When a neutral Ta vacancy (site 1 of 3) in Hf3Ta4NbC8 (P2/m) (32-atom cell) is calculated with BEEF-vdW, the average DOS within approximately ±0.4 eV of the Fermi level is 0.235 states/eV per atom.